## Ti2Co2Pd [P4/mbm], (101) surface, 6.6 Å film
DFT-PBEsol results
electron work function: 3.90 eV

## AgPt12Mg3 [No. 123], point defect Zn_{Mg} (site 1 of 2), 1 out of 6
HSE12s results
D(E) averaged from about 0.4 eV below to about 0.4 eV above EF: 0.608 states/eV per atom

## Y4ZrSi3 [P-31m], Hf substituting for Zr, 1 in 4
SCAN results
D(E) averaged from about 0.4 eV below to about 0.4 eV above EF: 0.669 states/eV per atom

## TaNiO4(110) slab [No. 109], d_slab = 7.0 Å
DFT-HSE06 results
IP: 8.72 eV

## PtAg8 [I4/mmm], (001) surface, 8.0 Å film
SOGGA results
remark: doubtful
D(E) averaged from about 0.2 eV below to about 0.2 eV above EF: 0.333 states/eV per atom

## Zn2HgCd3Se6 [No. 8], point defect V_{Se}[0] (next to 2 Cd, 1 Hg and 1 Zn), calculated in a cell of 36 atoms
r2SCAN+rVV10 results
calculated maximum gap around the Fermi energy: 1.337 eV
calculated occupied-unoccupied gap: 1.337 eV

## Al5Co2 [No. 194]
WC results
D(E) averaged from about 0.4 eV below to about 0.4 eV above EF: 0.281 states/eV per atom

## Sc4Ru3Si [P4/mmm], (110) surface, 4.6 Å film
DFT-HSE06 results
remark: doubtful: it includes the strain energy of another functional's geometry
specific surface energy: 1.91 J/m^2

## Pd2HfO6 [No. 162]
GW (G0W0@r2SCAN) results
calculated bandgap energy: 2.48 eV

## Ga2In2PAs3 [No. 6], point defect As_{In}[0] (site 2 of 4), calculated in a cell of 32 atoms
DFT (LDA) results
calculated occupied-unoccupied gap: 0.000 eV

## In4Ga2As3Sb3 [P1], neutral In vacancy (site 3 of 4), 36-atom cell, from the pure elements
DFT-HSE06 results
remark: doubtful: it includes the strain energy of another functional's geometry
formation energy: 3.74 eV

## HfY2MgO6 [No. 14]
r2SCAN+D3(BJ) results
volume per atom: 12.0 Å³/atom

## BeNaP [No. 194], point defect V_{P}[0], 54-atom supercell, referenced to the pure elements
PET-OMat-S (machine-learned potential) results
formation energy: 4.22 eV

## WC-type hafnium monosulfide(11-20) slab, d_slab = 8.4 Å
r2SCAN+SOC results
electron work function: 3.61 eV

## AlPt2Y3Mg3(10-10) slab [No. 189], d_slab = 6.4 Å
DFT-HSE06 results
electron work function: 3.00 eV

## Sb6S2Se3Te4 [No. 1], point defect Sb_{S}[0] (site 1 of 2), 30-atom supercell, referenced to the pure elements
r2SCAN+D3(BJ) results
remark: doubtful: it includes the strain energy of another functional's geometry
formation energy: 1.27 eV